Formula  Space group  Method  C13 [GPa]  C33 [GPa]  C44 [GPa]  Poisson's ratio νH in the Hill approximation  Longitudinal wave speed cL in a polycrystal [km/s]  Isotropic aggregate VS [km/s]
Mg2CdZnS4  I-42m, #121  DFT-PBEsol  54.86  76.71  30.02  0.351  5.234  2.508